Compound	Space group	Case	Functional	Remark	γ_surf [J/m2]
(310)-oriented β-cristobalite-type germanium dioxide surface	I4̄2d, No. 122	-	r2SCAN meta-GGA	-	0.99
(001)-oriented orthorhombic ZrLa₂Se₅ surface	Pnma, No. 62	-	r2SCAN+rVV10	-	0.65
(101̄7)-oriented anti-CdCl2-type diyttrium carbide surface	-	-	r2SCAN+D4	-	1.08
(022̄1)-oriented rhombohedral Ni₇Fe₃Gd₂ surface	R3m, No. 160	-	r2SCAN meta-GGA	-	1.82
(101)-oriented monoclinic Be₄MgSe₅ surface	P2₁, No. 4	-	r2SCAN+rVV10	-	0.60
orthorhombic lanthanum nickel carbide (LaNiC₂)	Amm2, No. 38	(100) slab, nonmagnetic calculation	r2SCAN meta-GGA	-	1.55
(110)-oriented cubic FeMn surface	Pm3̄m, No. 221	-	r2SCAN meta-GGA	-	2.10
(31̄2̄1)-oriented rhombohedral SnFe₈ surface	R3̄, No. 148	-	r2SCAN meta-GGA	-	2.21
(110)-oriented tetragonal Cu₂Nb₃Ti₂ surface	I4/mmm, No. 139	-	r2SCAN meta-GGA	-	2.07
(100)-oriented cubic RhSbTe surface	P2₁3, No. 198	-	r2SCAN meta-GGA	-	0.85
LiBO2	R-3m	(11-20) surface	r2SCAN meta-GGA	-	0.22
(001)-oriented orthorhombic IrCoMgS₄ surface	Imma, No. 74	nonmagnetic calculation	r2SCAN meta-GGA	-	0.94
(211)-oriented cubic Sn₂CuCa₆N surface	Fm3̄m, No. 225	-	r2SCAN meta-GGA	-	0.77
(110)-oriented orthorhombic AlMgNOF₆ surface	Ima2, No. 46	-	r2SCAN+rVV10	may be polar	1.16
ScPtCd	Cmcm	(010) surface	r2SCAN meta-GGA	-	1.21
(112)-oriented tetragonal ReNbTa surface	I4mm, No. 107	-	DFT (PBEsol)	-	3.30
Lu2W3O12	Pm	(100) surface	r2SCAN meta-GGA	-	0.39
(112̄0)-oriented hexagonal Hg₅Ba surface	P6/mmm, No. 191	-	r2SCAN meta-GGA	-	0.28
WTc	P42/mmc	(201) surface	r2SCAN meta-GGA	-	3.22
(010)-oriented orthorhombic TiSc₃N₄ surface	Cmmm, No. 65	-	r2SCAN meta-GGA	-	1.41
(112̄0)-oriented trigonal ordered InGe₁.₅Si₀.₅S surface	P3m1, No. 156	-	r2SCAN+rVV10	-	1.09
BPH6	R3	(10-11) surface	r2SCAN+rVV10	may be polar	0.38
(011̄2)-oriented trigonal Rh₂Co₄O₉ surface	P3̄c1, No. 165	nonmagnetic calculation	r2SCAN meta-GGA	-	1.71
SiPF7	P1	(01-1) surface	r2SCAN+rVV10	-	0.10
(11̄1)-oriented triclinic Th₄Sm₂LaN₇ surface	P1, No. 1	-	r2SCAN meta-GGA	-	1.31
orthorhombic lead bromochloride (PbBrCl)	Pnma, No. 62	(001) slab	r2SCAN meta-GGA	-	0.15
BaLa2Th(BO3)4	P-1	(01-1) surface	r2SCAN meta-GGA	-	0.69
(112̄2)-oriented hexagonal ordered W₁.₅Mo₀.₅ReC₃ surface	P6̄, No. 174	-	r2SCAN meta-GGA	-	3.76
(103)-oriented tetragonal Al₂Pd₂Sr surface	I4/mmm, No. 139	-	r2SCAN meta-GGA	-	0.89
(111)-oriented monoclinic ordered AgMg₂.₅Cd₁.₅I₉ surface	C2, No. 5	-	r2SCAN+rVV10	-	0.22
(331)-oriented cubic Zn₂CuZr surface	Fm3̄m, No. 225	-	r2SCAN meta-GGA	-	1.50
orthorhombic bismuth stannate (Bi₂Sn₂O₇)	P2₁2₁2₁, No. 19	(112) slab	r2SCAN meta-GGA	may be polar	1.17